Calculated properties

| Compound | Symmetry | Case | lab value | Theory | Remark | Result |
|---|---|---|---|---|---|---|
| C12H8AuN5O3 | C2 | - | - | r²SCAN+D3(BJ) | - | electron effective mass 3.90 mₑ |
| Mg4Zn3O7 | R3m | -4.5% biaxial strain in the (11-20) plane, other dimensions held | - | DFT-r2SCAN | - | orientationally averaged effective hole mass (harmonic average) 1.252 mₑ; strain energy per atom 59.50 meV atom⁻¹; average in-plane stress (tensile positive) -24.54 GPa |
| monoclinic MnRuBr6 | C2/m | (010) plane strained biaxially by -1.6% | - | DFT (LDA) | - | total magnetic moment per atom 0.7 μB per atom |
| CoPtCu6 | P-6m2 | - | - | DFT (LDA) | - | mean atomic volume 11 Å³/atom |
| cubic NiRhTe | F-43m | - | - | WC | - | calculated band-gap energy 0.0 eV |
| SmNiRuGe2 | I-4m2 | at 4.5 GPa | - | optB88-vdW+U+SOC | - | near-Fermi-level density of states (DOS, window half-width ≈ 0.2 eV) 0.870 states/eV per atom; highest spin moment of any atom 5.276 μ_B; max. abs. orbital moment on a single atom 1.478 μ_B |
| monoclinic Hf3Si5Ge | C2 | - | - | DFT-PBEsol | - | near-Fermi-level density of states (DOS, window half-width ≈ 0.2 eV) 0.355 states/eV per atom; Hill-averaged shear modulus G_H 108.0 GPa; Hill-averaged Young's modulus 259.6 GPa; Hill-averaged Poisson ratio 0.202; polycrystalline P-wave velocity 5.790 km s⁻¹; polycrystalline transverse sound velocity 3.539 km s⁻¹ |
| tetragonal TiNi4Zn2Ge | P4/mmm | P4/mmm atomic arrangement with 33% mixed pairs | - | r²SCAN+rVV10 | - | mean atomic volume 12 Å³/atom |
| monoclinic C22H14N2O2S | C2/c | - | - | PBE0-1/3 | - | calculated lowest direct bandgap 3.844 eV |
| tetragonal HfTaGe | P4/nmm | 7.5 GPa | - | M11-L | - | near-Fermi-level density of states (DOS, window half-width ≈ 0.2 eV) 0.337 states/eV per atom |
| brookite titanium dioxide | - | (001) plane strained biaxially by -0.75% | unstrained TiO2 (anatase, I41/amd): electron mass 1 m_e (smallest effective mass, slightly oxygen-deficient) | DFT-r2SCAN | - | electron effective mass 1.29 mₑ |
| LaAuO2 | Pnnm | +1.5% biaxial strain in the (010) plane | - | DFT-HSE06 | - | a-axis lattice constant 5.657 Å; cell parameter along the b axis 6.387 Å; lattice parameter c 3.866 Å; density 8.747 g/cm^3; mean NN distance 2.119 Å; minimum distance from Au to its nearest neighbors 2.001 Å |
| monoclinic CoFe | C2/m | (001) plane strained biaxially by +3% | unstrained CoFe (Pm-3m): saturation moment per atom 2.5 μB (0 K) | DFT-PBEsol | doubtful | total magnetic moment per atom 0.7 μB per atom |
| cubic Hg2CaGe | Fm-3m | - | - | vdW-DF-C09 | - | formation enthalpy -0.5 eV/atom |
| Sr3Ag2Zn2Sb4 | P-3m1 | - | - | PET-OMAD-S (machine-learned potential) | without LO-TO splitting | highest optical phonon frequency at Γ 178 cm-1 |
| monoclinic ScMnCl5 | C2/c | AFM ↑↓↑↓ | - | DFT-r2SCAN | - | total magnetic moment per atom 0.0 μB per atom |
| PbGe3SSe3 | Cm | - | - | DFT-r2SCAN | - | mean atomic volume 25 Å³/atom |
| orthorhombic InAl3As3P | Amm2 | - | - | revTPSS | - | mean atomic volume 24 Å³/atom |
| rhombohedral Al7As4Sb3 | R3 | - | - | DFT-HSE06 | - | formation enthalpy -0.5 eV/atom |
| cubic perovskite LaCuO3 | - | - | - | WC | - | formation enthalpy -2.1 eV/atom |
| orthorhombic AlCoNiCu | Pmmm | - | - | DFT (LDA) | doubtful: it relaxed to a cell whose proportions differ from the given one's by over 8% | total magnetic moment per atom 0.0 μB per atom |
| LaLi5 | F-43m | - | - | DFT-PBEsol | - | mean atomic volume 23 Å³/atom |
| rhombohedral Sc2MoS | R-3m | - | - | SevenNet-l3i5 (machine-learned potential) | without LO-TO splitting | highest optical phonon frequency at Γ 273 cm-1 |
| tetragonal Gd3S2F4 | I4/mmm | - | - | DFT-PBEsol | - | a-axis lattice constant 3.869 Å; lattice parameter c 19.34 Å; density 7.017 g/cm^3; mean NN distance 2.506 Å; minimum distance from Gd to its nearest neighbors 2.336 Å; longest center-to-vertex distance in the Gd coordination polyhedron 2.801 Å |
| monoclinic cobalt(III) selenide | P21/m | -0.5% strain applied along the [001] axis | - | vdW-DF2 | - | near-Fermi-level density of states (DOS, window half-width ≈ 0.2 eV) 0.544 states/eV per atom |
| In2Ga3P4As | Cm | - | - | vdW-DF-cx | - | orientationally averaged effective hole mass (harmonic average) 0.153 mₑ |
| monoclinic LiCu7O4 | C2/m | - | - | PBEsol0 | - | calculated lowest direct bandgap 3.072 eV |
| orthorhombic MoCoGe | Pnma | 6 GPa | - | PET-MAD-S 1.6 (machine-learned potential) | - | mean atomic volume 13 Å³/atom |
| orthorhombic Mo2Co5Ni | Amm2 | - | - | SevenNet-l3i5 (machine-learned potential) | - | bulk modulus K 245 GPa |
| tetragonal RuCu2O5 | I4mm | (001)-plane biaxial strain: -2.4%, cell clamped out of plane | - | DFT (LDA) | - | near-Fermi-level density of states (DOS, window half-width ≈ 0.2 eV) 0.216 states/eV per atom |
| orthorhombic Cd4SeTeS2 | Amm2 | (100) plane strained biaxially by +0.8% | - | DFT-r2SCAN | - | strain energy per atom 0.717 meV atom⁻¹; average in-plane stress (tensile positive) 0.642 GPa |
| trigonal Co3Ag6Sn2Bi | P3m1 | - | - | DFT-PBEsol | - | calculated band-gap energy 0.0 eV |